DFT results

## α-quartz SiO2 (space group P3221), vanadium (V, which isn't a vacancy) on Si's site, charge 0, spin 1/2, about C2 symmetry, nucleus: V with 4 O at 1.76 to 1.77 Å, part of the defect and with the most spin
HSE06 results
remark: transition-metal guests' couplings missed their lab check; the orbital term is left out, and may be large
⁵¹V anisotropic hyperfine coupling constant b (A$_∥$ = A$_{iso}$ + 2b): -96.7 MHz